TPSS gives NbMo3 in No. 221 a lowest ω_opt(Γ) (< 0 if imaginary) of 130.7 cm-1.

DFT-PBE predicts that Ta3Nb in No. 225 has a lowest ω_opt(Γ) (< 0 if imaginary) of 120.3 cm-1.

PET-OMat-S (machine-learned potential) predicts that TaVC2 in No. 123 has a lowest ω_opt(Γ) (< 0 if imaginary) of 199.7 cm-1.

DFT-PBEsol predicts that RbNaO in No. 129 has a lowest ω_opt(Γ) (< 0 if imaginary) of -104.1 cm-1.

PET-MAD-S 1.6 (machine-learned potential) gives GaAl3AsSb3 in No. 8 a lowest ω_opt(Γ) (< 0 if imaginary) of 50.14 cm-1.

PET-MAD-S 1.6 (machine-learned potential) predicts that Hf6AlSiC4 in No. 187 has a lowest ω_opt(Γ) (< 0 if imaginary) of 44.72 cm-1.

PET-OMat-S (machine-learned potential) gives TaAl in P-6m2 a lowest ω_opt(Γ) (< 0 if imaginary) of 205.8 cm-1.

MACE-MPA-0 (machine-learned potential) gives PbSn3O8 in No. 65 a lowest ω_opt(Γ) (< 0 if imaginary) of 84.77 cm-1.